Calculated properties

Q: What does HSE06 hybrid DFT give for a neutral Cl vacancy (8-fold site) in Y2NCl3 [Pbcn] (24-atom cell) (remark: doubtful)?
A: The calculated largest gap near E_F is 2.784 eV, the total magnetic moment per cell is 0.500 μ_B and the max. atomic spin moment m_s is 0.049 μ_B.

Task: estimate the rVV10 result for a S(Te) center (3-fold site) in SnSb₂Te₄ [R3̄m] (1 out of 16).
Answer: calculated largest gap near E_F 0.233 eV and calculated occupied-unoccupied gap 0.233 eV